{"formula": "Rb₂SnO₂", "sg": "P2₁2₁2₁", "case": "119Sn Mössbauer spectroscopy", "xc": "r²SCAN", "δIS (Sn, rel. to CaSnO₃ or SnO₂) [mm/s]": 1.88, "quadrupole splitting (QS) at the Sn site [mm/s]": 2.01, "electric field gradient Vzz at Sn [×10²¹ V/m²]": -23.7, "electric field gradient asymmetry η at the tin nucleus": 0.40}